At the OFR2 level, a neutral Au vacancy in Sc3AuO (I4/mcm) (30-atom cell, from the pure elements) (remark: doubtful: it includes the strain energy of another functional's geometry) shows a formation energy of 4.18 eV.
At the HISS level, the monoclinic Ta3MoN4 (110) surface (P2/m) (5.0-Å-thick slab) shows a workfunction of 4.68 eV.